Interstitial Co in gadolinium aluminum garnet (Gd3Al5O12) was studied in r2SCAN meta-GGA, where its binding energy for single-Co insertion equals -5.81 eV, its change in cell volume induced by one extra cobalt atom equals 14.8 Å3 and its difference in total cell magnetic moment (with minus without one interstitial Co atom) equals 1 μ_B.
Interstitial Co in La9Ni5O19 in Fmm2 was studied in r2SCAN+U (remark: with the framework broken), where its binding energy for single-Co insertion equals 1.26 eV.
Within r2SCAN meta-GGA, interstitial Co in Hf5Al2C3 in R-3m is found to have a binding energy for single-Co insertion of 0.04 eV, a change in cell volume induced by one extra cobalt atom of 4.1 Å3 and a difference in total cell magnetic moment (with minus without one interstitial Co atom) of 1.42 μ_B.
Interstitial Co in gadolinium pyrosilicate in P2_1/c, No. 14 was studied in r2SCAN meta-GGA, where its binding energy for single-Co insertion equals -4.04 eV, its change in cell volume induced by one extra cobalt atom equals 17.2 Å3 and its difference in total cell magnetic moment (with minus without one interstitial Co atom) equals 1 μ_B.
Interstitial Co in ordered Hf0.5Ti0.5N in R-3m, No. 166 was studied in r2SCAN meta-GGA, where its binding energy for single-Co insertion equals -5.10 eV, its change in cell volume induced by one extra cobalt atom equals 16.2 Å3 and its difference in total cell magnetic moment (with minus without one interstitial Co atom) equals 0.00 μ_B.
Interstitial Co in Zr2TaC3 in I4/mmm, No. 139 was studied in r2SCAN meta-GGA, where its binding energy for single-Co insertion equals -3.76 eV, its change in cell volume induced by one extra cobalt atom equals 16.3 Å3 and its difference in total cell magnetic moment (with minus without one interstitial Co atom) equals 0.00 μ_B.
Interstitial Co in YRh4Ge6 in I-42m, No. 121 was studied in r2SCAN meta-GGA, where its binding energy for single-Co insertion equals -0.50 eV, its change in cell volume induced by one extra cobalt atom equals 3.3 Å3 and its difference in total cell magnetic moment (with minus without one interstitial Co atom) equals 0.00 μ_B.
Interstitial Co in CeMn2Ge4O12 in P4/nbm was studied in r2SCAN+U (remark: may include the filling of a band), where its binding energy for single-Co insertion equals -0.33 eV.
Within DFT (PBEsol), interstitial Co in ordered TiGe1.5Si0.5 in Pmma, No. 51 is found to have a binding energy for single-Co insertion of -0.16 eV, a change in cell volume induced by one extra cobalt atom of 12.6 Å3 and a difference in total cell magnetic moment (with minus without one interstitial Co atom) of 0.00 μ_B.
Within r2SCAN meta-GGA, interstitial Co in W5N6 in P6_3/mcm, No. 193 is found to have a binding energy for single-Co insertion of -1.78 eV, a change in cell volume induced by one extra cobalt atom of 3.6 Å3 and a difference in total cell magnetic moment (with minus without one interstitial Co atom) of 2 μ_B.
Interstitial Co in Zr6As2O in C2/m, No. 12 was studied in DFT (PBEsol), where its binding energy for single-Co insertion equals -0.86 eV, its change in cell volume induced by one extra cobalt atom equals 14.4 Å3 and its difference in total cell magnetic moment (with minus without one interstitial Co atom) equals 0.00 μ_B.
Interstitial Co in Hf5Si3N in P63/mcm was studied in r2SCAN meta-GGA, where its binding energy for single-Co insertion equals -2.31 eV, its change in cell volume induced by one extra cobalt atom equals 13.3 Å3 and its difference in total cell magnetic moment (with minus without one interstitial Co atom) equals 0.00 μ_B.